DFT results

CaInAlTe4 [P4/nbm, #125] / r²SCAN+D4 (remark: doubtful) / mean clamped-ion dielectric constant: 8.300 / zero-frequency electronic refractive index (directional average): 2.881
BiNbO4 [Cmc2_1, #36], (001) plane strained biaxially by +1% / r²SCAN+D3(BJ) / mean clamped-ion dielectric constant: 5.928 / zero-frequency electronic refractive index (directional average): 2.435
Cd2InPN4 [Pmn2_1, #31] / r²SCAN+D4 (remark: doubtful) / mean clamped-ion dielectric constant: 5.972 / zero-frequency electronic refractive index (directional average): 2.444
Bi4O7 [P-1, #2], (100) plane strained biaxially by +1.5% / r²SCAN+D4 / mean clamped-ion dielectric constant: 6.013 / zero-frequency electronic refractive index (directional average): 2.452
ThOsH6 [R-3m, #166], at a pressure of 2 GPa / AK13 / mean clamped-ion dielectric constant: 7.735 / zero-frequency electronic refractive index (directional average): 2.781 / linear birefringence (e-ray index minus o-ray index): 0.099
layered perovskite Rb2MgF4 / DFT (LDA) / mean clamped-ion dielectric constant: 2.174 / zero-frequency electronic refractive index (directional average): 1.475 / linear birefringence (e-ray index minus o-ray index): -0.006
CaHgCl2 [R-3m], +3.38% shear strain between [0001] and [11-20] / DFT (LDA) / mean clamped-ion dielectric constant: 3.265 / zero-frequency electronic refractive index (directional average): 1.807
Cd2SnSe3S [Cm, #8] / DFT-PBEsol (remark: doubtful) / mean clamped-ion dielectric constant: 7.339 / zero-frequency electronic refractive index (directional average): 2.709
polar orthorhombic HfO2 [Pca2_1, #29] / DFT (r2SCAN) / mean clamped-ion dielectric constant: 4.700 / zero-frequency electronic refractive index (directional average): 2.168 [experiment: HfO2 (phase not stated): electronic permittivity 4 (refractive index squared), refractive index 1.95 (infrared)]
Y2CN2O2 [P6_3/mmc, #194] / AM05 / mean clamped-ion dielectric constant: 4.064 / zero-frequency electronic refractive index (directional average): 2.016 / linear birefringence (e-ray index minus o-ray index): 0.315
B2NP [P-4m2, #115] / DFT-PBEsol (remark: doubtful) / mean clamped-ion dielectric constant: 8.418 / zero-frequency electronic refractive index (directional average): 2.901
Cd2AlPN4 [Pmn2_1, #31] / DFT (r2SCAN) / mean clamped-ion dielectric constant: 5.402 / zero-frequency electronic refractive index (directional average): 2.324
Cs2SnBrCl3I2 [Fmm2, #42], +3% (100) biaxial strain, out-of-plane dimension fixed / DFT-PBEsol (remark: doubtful) / mean clamped-ion dielectric constant: 3.514 / zero-frequency electronic refractive index (directional average): 1.875
rhombohedral silver fulminate (AgNCO) / HLE16 / mean clamped-ion dielectric constant: 2.728 / zero-frequency electronic refractive index (directional average): 1.652 / linear birefringence (e-ray index minus o-ray index): 0.334
AuGeAs [R3m, #160] / DFT (LDA) (remark: doubtful) / mean clamped-ion dielectric constant: 14.10 / zero-frequency electronic refractive index (directional average): 3.755
ordered ZnSe0.25Te0.75 [Amm2, #38] / DFT-PBEsol (remark: doubtful) / mean clamped-ion dielectric constant: 8.868 / average lattice thermal conductivity at 300 K: 11.20 W/(m K) / average lattice thermal conductivity of the isotopically pure crystal at 300 K: 11.57 W/(m K) / zero-frequency electronic refractive index (directional average): 2.978
Ac4N2SeO2 [C2/m] / DFT (r2SCAN) (remark: doubtful) / mean clamped-ion dielectric constant: 5.494 / zero-frequency electronic refractive index (directional average): 2.344
hexagonal La2O3 / DFT (r2SCAN) / mean clamped-ion dielectric constant: 4.451 / zero-frequency electronic refractive index (directional average): 2.110 / linear birefringence (e-ray index minus o-ray index): -0.028 [experiment: electronic permittivity 4 (from refractive index squared), refractive index 2.03 (at 589 nm, only one index listed)]
PbCdSTe [Cm, #8] / DFT (r2SCAN) (remark: doubtful) / mean clamped-ion dielectric constant: 14.35 / zero-frequency electronic refractive index (directional average): 3.788
BaCaMg4Sb2Bi2 [Cm] / DFT-PBEsol (remark: doubtful) / mean clamped-ion dielectric constant: 11.98 / zero-frequency electronic refractive index (directional average): 3.462
Cs2LiScCl6 [Fm-3m, #225], at a pressure of 1 GPa / AM05 / mean clamped-ion dielectric constant: 3.220 / zero-frequency electronic refractive index (directional average): 1.794 / linear birefringence (e-ray index minus o-ray index): 0.000
FrCs3I4 [Cmmm, #65], with the lattice vectors of FrCs3Br4 / N12 / mean clamped-ion dielectric constant: 3.044 / zero-frequency electronic refractive index (directional average): 1.745
CsAgSi2 [P4_2/mmc, #131] / DFT-PBEsol (remark: doubtful) / mean clamped-ion dielectric constant: 6.240 / zero-frequency electronic refractive index (directional average): 2.498
KIBr2 [P63/mmc] / DFT (r2SCAN) / mean clamped-ion dielectric constant: 2.855 / zero-frequency electronic refractive index (directional average): 1.690 / linear birefringence (e-ray index minus o-ray index): 0.635
KAuS2 [P4/mbm, #127] / DFT (r2SCAN) / mean clamped-ion dielectric constant: 5.971 / zero-frequency electronic refractive index (directional average): 2.444
Na2CdSnS4 [I-4, #82] / DFT-PBEsol / mean clamped-ion dielectric constant: 4.631 / zero-frequency electronic refractive index (directional average): 2.152 / linear birefringence (e-ray index minus o-ray index): 0.041
Be3CdSe2Te2 [C2, #5] / DFT-PBEsol / mean clamped-ion dielectric constant: 7.417 / zero-frequency electronic refractive index (directional average): 2.724
AuAsO2 [P2_1/m, #11], (001) plane strained biaxially by +1.6% / DFT-PBEsol / mean clamped-ion dielectric constant: 7.984 / zero-frequency electronic refractive index (directional average): 2.825
Cs2TeCl4I2 [I4/mmm], at 4.5 GPa / DFT (LDA) / mean clamped-ion dielectric constant: 5.638 / zero-frequency electronic refractive index (directional average): 2.374
NaRbTe [F-43m, #216] / DFT-PBEsol / mean clamped-ion dielectric constant: 3.992 / zero-frequency electronic refractive index (directional average): 1.998 / linear birefringence (e-ray index minus o-ray index): 0.000
Li2MgBr3Cl [Amm2, #38] / DFT-PBEsol / mean clamped-ion dielectric constant: 3.334 / zero-frequency electronic refractive index (directional average): 1.826
Cd2HgZnS4 [P3m1, #156] / DFT-PBEsol (remark: doubtful) / mean clamped-ion dielectric constant: 7.407 / zero-frequency electronic refractive index (directional average): 2.722